We ran r²SCAN on La2NiIr3As4 [P-4m2] and found that its average volume of lanthanum atoms by Bader partitioning is 20.4 Å^3, its average volume of nickel atoms by Bader partitioning is 13.8 Å^3, its average volume of iridium atoms by Bader partitioning is 20.8 Å^3 and its average volume of arsenic atoms by Bader partitioning is 17.2 Å^3.

When Ba2RhZn3Sn4 [#115] is calculated with r²SCAN, the average volume of barium atoms by Bader partitioning is 27.2 Å^3, the average volume of rhodium atoms by Bader partitioning is 24.2 Å^3, the average volume of zinc atoms by Bader partitioning is 19.5 Å^3 and the average volume of tin atoms by Bader partitioning is 28.5 Å^3.

We ran r²SCAN+rVV10 on C7H4O2ClF [#2] and found that its average volume of carbon atoms by Bader partitioning is 9.1 Å^3, its average volume of hydrogen atoms by Bader partitioning is 4.6 Å^3, its average volume of oxygen atoms by Bader partitioning is 16.2 Å^3, its average volume of chlorine atoms by Bader partitioning is 27.9 Å^3 and its average volume of fluorine atoms by Bader partitioning is 15.4 Å^3.

We ran r²SCAN on AlPO4 [#15] and found that its average volume of aluminum atoms by Bader partitioning is 3.5 Å^3, its average volume of phosphorus atoms by Bader partitioning is 2.7 Å^3 and its average volume of oxygen atoms by Bader partitioning is 18.4 Å^3.

We ran r²SCAN+rVV10 on Rb2Pb2Te2Se [#12] and found that its average volume of rubidium atoms by Bader partitioning is 31.1 Å^3, its average volume of lead atoms by Bader partitioning is 34.9 Å^3, its average volume of tellurium atoms by Bader partitioning is 54.1 Å^3 and its average volume of selenium atoms by Bader partitioning is 44.5 Å^3.

We ran r²SCAN on TaAl [P21/m] and found that its average volume of tantalum atoms by Bader partitioning is 19.6 Å^3 and its average volume of aluminum atoms by Bader partitioning is 13.6 Å^3.

We ran r²SCAN+rVV10 on BaSr3Ir [#63] and found that its average volume of barium atoms by Bader partitioning is 44.8 Å^3, its average volume of strontium atoms by Bader partitioning is 42.8 Å^3 and its average volume of iridium atoms by Bader partitioning is 54.7 Å^3.

When Na2Cr(CO3)(PO4) [#11] is calculated with r²SCAN+U, the average volume of sodium atoms by Bader partitioning is 8.4 Å^3, the average volume of chromium atoms by Bader partitioning is 8.1 Å^3, the average volume of carbon atoms by Bader partitioning is 3.4 Å^3, the average volume of phosphorus atoms by Bader partitioning is 2.8 Å^3 and the average volume of oxygen atoms by Bader partitioning is 15.9 Å^3.

When In2ZrNb2S6 [#155] is calculated with r²SCAN+rVV10, the average volume of indium atoms by Bader partitioning is 28.9 Å^3, the average volume of zirconium atoms by Bader partitioning is 13.0 Å^3, the average volume of niobium atoms by Bader partitioning is 13.4 Å^3 and the average volume of sulfur atoms by Bader partitioning is 24.3 Å^3.

When Ag12Ga3Sn [#123] is calculated with r²SCAN, the average volume of silver atoms by Bader partitioning is 17.6 Å^3, the average volume of gallium atoms by Bader partitioning is 15.8 Å^3 and the average volume of tin atoms by Bader partitioning is 20.3 Å^3.

We ran r²SCAN on Mg5AlSn4 [#123] and found that its average volume of magnesium atoms by Bader partitioning is 7.7 Å^3, its average volume of aluminum atoms by Bader partitioning is 35.4 Å^3 and its average volume of tin atoms by Bader partitioning is 37.9 Å^3.

We ran r²SCAN+rVV10 on C7H5FN3S4 [#113] and found that its average volume of carbon atoms by Bader partitioning is 8.2 Å^3, its average volume of hydrogen atoms by Bader partitioning is 6.3 Å^3, its average volume of nitrogen atoms by Bader partitioning is 13.0 Å^3, its average volume of sulfur atoms by Bader partitioning is 21.8 Å^3 and its average volume of fluorine atoms by Bader partitioning is 16.6 Å^3.